With r2SCAN, we obtain for Y2GeS [R-3m] an enthalpy of formation of -1.69 eV per atom.
Calculations on HfVGe (114) [I4/mmm, No. 139] with r2SCAN yield a surface energy σ of 2.20 J/m².